First-principles data

## NbTiO<sub>4</sub> (space group Cmmm)
r2SCAN meta-GGA results
optical transmission window width above the lowest-energy plasmon: 2.04 eV
width of the spectral range with hyperbolic behavior: 0.09 eV
CIELAB chroma: 18
CIELAB L*: 35
a*: -3
CIE b*: -18

## NbZrSrBaO<sub>6</sub> (space group F-43m)
r2SCAN meta-GGA results
optical transmission window width above the lowest-energy plasmon: 3.01 eV
width of the spectral range with hyperbolic behavior: 0.00 eV
CIELAB chroma: 13
CIELAB L*: 27
a*: -6
CIE b*: -12

## SnBa<sub>4</sub>Sb (space group I4<sub>1</sub>/amd)
r²SCAN+rVV10 results
optical transmission window width above the lowest-energy plasmon: 0.31 eV
width of the spectral range with hyperbolic behavior: 0.00 eV
CIELAB chroma: 6
CIELAB L*: 64.8
a*: 2
CIE b*: -5

## Hf<sub>2</sub>ScN<sub>3</sub> (space group P-3m1)
r²SCAN+rVV10 results
optical transmission window width above the lowest-energy plasmon: 0.18 eV
width of the spectral range with hyperbolic behavior: 0.00 eV
CIELAB chroma: 39
CIELAB L*: 95
a*: -12
CIE b*: 37

## Au<sub>2</sub>Ca<sub>5</sub> (space group C2/c)
r²SCAN+rVV10 results
optical transmission window width above the lowest-energy plasmon: 0.00 eV
width of the spectral range with hyperbolic behavior: 0.00 eV
CIELAB chroma: 2
CIELAB L*: 85
a*: -2
CIE b*: 1

## YCa<sub>3</sub>Se<sub>4</sub> (space group Cmmm)
r²SCAN+rVV10 results
optical transmission window width above the lowest-energy plasmon: 2.16 eV
width of the spectral range with hyperbolic behavior: 0.00 eV
CIELAB chroma: 13
CIELAB L*: 37
a*: -2
CIE b*: -12

## Ru<sub>2</sub>SrO<sub>8</sub> (space group R-3)
r2SCAN meta-GGA results
optical transmission window width above the lowest-energy plasmon: 2.01 eV
width of the spectral range with hyperbolic behavior: 0.00 eV
CIELAB chroma: 11
CIELAB L*: 51
a*: 3
CIE b*: -11

## YLiB<sub>12</sub> (space group Fm-3m)
r2SCAN meta-GGA results
optical transmission window width above the lowest-energy plasmon: 1.71 eV
width of the spectral range with hyperbolic behavior: 0.00 eV
CIELAB chroma: 6
CIELAB L*: 65
a*: -4
CIE b*: -4

## Sc<sub>3</sub>LiO<sub>4</sub> (space group Pm-3m)
r2SCAN meta-GGA results
optical transmission window width above the lowest-energy plasmon: 3.21 eV
width of the spectral range with hyperbolic behavior: 0.00 eV
CIELAB chroma: 12
CIELAB L*: 87
a*: -10
CIE b*: 7

## Ga3Se4 (space group P-43m)
r²SCAN+rVV10 results
optical transmission window width above the lowest-energy plasmon: 0.00 eV
width of the spectral range with hyperbolic behavior: 0.00 eV
CIELAB chroma: 19
CIELAB L*: 44
a*: -3
CIE b*: -19

## Hf<sub>3</sub>MgN<sub>4</sub> (space group Pm-3m)
r2SCAN meta-GGA results
optical transmission window width above the lowest-energy plasmon: 1.01 eV
width of the spectral range with hyperbolic behavior: 0.00 eV
CIELAB chroma: 41
CIELAB L*: 75
a*: -13
CIE b*: 39

## Au<sub>4</sub>K<sub>3</sub>Cs<sub>12</sub> (space group Im-3m)
r2SCAN meta-GGA results
optical transmission window width above the lowest-energy plasmon: 0.10 eV
width of the spectral range with hyperbolic behavior: 0.00 eV
CIELAB chroma: 42.1
CIELAB L*: 51
a*: 26
CIE b*: 33

## GaTa4Te4Se4 (space group F-43m)
r2SCAN meta-GGA results
optical transmission window width above the lowest-energy plasmon: 0.00 eV
width of the spectral range with hyperbolic behavior: 0.00 eV
CIELAB chroma: 5
CIELAB L*: 63.4
a*: 5
CIE b*: -1

## RbCu4Se3 (space group P4/mmm)
r²SCAN+rVV10 results
optical transmission window width above the lowest-energy plasmon: 0.37 eV
width of the spectral range with hyperbolic behavior: 0.00 eV
CIELAB chroma: 4
CIELAB L*: 53
a*: -3
CIE b*: -1

## Ga<sub>3</sub>Te<sub>4</sub> (space group P-43m)
r²SCAN+rVV10 results
optical transmission window width above the lowest-energy plasmon: 0.00 eV
width of the spectral range with hyperbolic behavior: 0.00 eV
CIELAB chroma: 8
CIELAB L*: 64
a*: -6
CIE b*: -6

## VCa<sub>2</sub>O<sub>4</sub> (space group I4/mmm)
r2SCAN meta-GGA results
optical transmission window width above the lowest-energy plasmon: 1.10 eV
width of the spectral range with hyperbolic behavior: 0.95 eV
CIELAB chroma: 9
CIELAB L*: 46
a*: -8
CIE b*: -5

## Sc<sub>3</sub>SeS<sub>2</sub> (space group Immm)
r2SCAN meta-GGA results
optical transmission window width above the lowest-energy plasmon: 0.69 eV
width of the spectral range with hyperbolic behavior: 0.00 eV
CIELAB chroma: 48
CIELAB L*: 80
a*: -2
CIE b*: 48

## TaY<sub>6</sub>O<sub>12</sub> (space group R-3)
r2SCAN meta-GGA results
optical transmission window width above the lowest-energy plasmon: 0.00 eV
width of the spectral range with hyperbolic behavior: 0.00 eV
CIELAB chroma: 4
CIELAB L*: 34.5
a*: -1
CIE b*: -4

## Sn<sub>5</sub>Sr<sub>3</sub>O<sub>12</sub> (space group Ia-3d)
r2SCAN meta-GGA results
optical transmission window width above the lowest-energy plasmon: 2.93 eV
width of the spectral range with hyperbolic behavior: 0.00 eV
CIELAB chroma: 12
CIELAB L*: 28
a*: -8
CIE b*: -8

## Li2AuSn (space group F-43m)
r2SCAN meta-GGA results
optical transmission window width above the lowest-energy plasmon: 0.18 eV
width of the spectral range with hyperbolic behavior: 0.00 eV
CIELAB chroma: 51.1
CIELAB L*: 67
a*: 49
CIE b*: 14

## CuS<sub>2</sub> (space group Pnnm)
r²SCAN+rVV10 results
optical transmission window width above the lowest-energy plasmon: 0.00 eV
width of the spectral range with hyperbolic behavior: 0.00 eV
CIELAB chroma: 40
CIELAB L*: 46
a*: 39
CIE b*: -9

## TaBa<sub>2</sub>O<sub>4</sub> (space group I4/mmm)
r2SCAN meta-GGA results
optical transmission window width above the lowest-energy plasmon: 3.04 eV
width of the spectral range with hyperbolic behavior: 0.43 eV
CIELAB chroma: 25
CIELAB L*: 29
a*: 25
CIE b*: -3

## antiperovskite InHo<sub>3</sub>N
r2SCAN meta-GGA results
optical transmission window width above the lowest-energy plasmon: 0.39 eV
width of the spectral range with hyperbolic behavior: 0.00 eV
CIELAB chroma: 7
CIELAB L*: 79
a*: -2
CIE b*: 6

## CuCa<sub>3</sub>ON<sub>2</sub> (space group P4/mmm)
r2SCAN meta-GGA results
optical transmission window width above the lowest-energy plasmon: 1.49 eV
width of the spectral range with hyperbolic behavior: 0.42 eV
CIELAB chroma: 16
CIELAB L*: 44
a*: -5
CIE b*: -15

## AuCa<sub>3</sub> (space group Pnma)
r²SCAN+rVV10 results
optical transmission window width above the lowest-energy plasmon: 0.00 eV
width of the spectral range with hyperbolic behavior: 0.00 eV
CIELAB chroma: 5
CIELAB L*: 85
a*: -1
CIE b*: 5

## AgBaO<sub>2</sub> (space group P4/mmm)
r2SCAN meta-GGA results
optical transmission window width above the lowest-energy plasmon: 0.00 eV
width of the spectral range with hyperbolic behavior: 1.77 eV
CIELAB chroma: 33
CIELAB L*: 57
a*: 19
CIE b*: 28

## KBaAg2Te4 (space group I4mm)
r²SCAN+rVV10 results
optical transmission window width above the lowest-energy plasmon: 0.09 eV
width of the spectral range with hyperbolic behavior: 1.70 eV
CIELAB chroma: 31
CIELAB L*: 50
a*: 31
CIE b*: -1

## Ti<sub>2</sub>ON (space group P4/mmm)
r2SCAN meta-GGA results
optical transmission window width above the lowest-energy plasmon: 0.00 eV
CIELAB chroma: 8
CIELAB L*: 94
a*: 0.00
CIE b*: 8
lowest principal plasma energy: 6.24 eV

## In<sub>4</sub>AsSe<sub>3</sub> (space group I4/mmm)
r²SCAN+rVV10 results
optical transmission window width above the lowest-energy plasmon: 0.00 eV
width of the spectral range with hyperbolic behavior: 0.00 eV
CIELAB chroma: 20
CIELAB L*: 59
a*: -4
CIE b*: -19

## PtCa<sub>2</sub>Ge<sub>3</sub> (space group P6/mmm)
r2SCAN meta-GGA results
optical transmission window width above the lowest-energy plasmon: 0.31 eV
width of the spectral range with hyperbolic behavior: 0.00 eV
CIELAB chroma: 6
CIELAB L*: 72.8
a*: -6
CIE b*: 0.0

## Li5H4 (space group P-3m1)
r²SCAN+rVV10 results
optical transmission window width above the lowest-energy plasmon: 2.31 eV
width of the spectral range with hyperbolic behavior: 1.23 eV
CIELAB chroma: 6
CIELAB L*: 35
a*: -1
CIE b*: -6

## Y4As3S (space group I4/mmm)
r2SCAN meta-GGA results
optical transmission window width above the lowest-energy plasmon: 0.26 eV
width of the spectral range with hyperbolic behavior: 0.00 eV
CIELAB chroma: 4
CIELAB L*: 62
a*: -2
CIE b*: -3